| formula | symmetry | case | method | remark | work function [eV] |
|---|---|---|---|---|---|
| Ga2AlN3 | No. 20 | (110)-oriented surface, 4.2 Å film | r2SCAN+D3(BJ)-ATM+SOC | doubtful | 5.68 |
| CoNi2InSb | No. 187 | (11-20)-oriented surface, 8.2 Å film | SCAN+rVV10 | - | 4.61 |
| Y3Ir | No. 62 | (100)-oriented surface, 10.7 Å film | DFT-LDA | - | 2.58 |
| Ti4GaSn | No. 187 | (11-20)-oriented surface, 4.6 Å film | TM | - | 4.28 |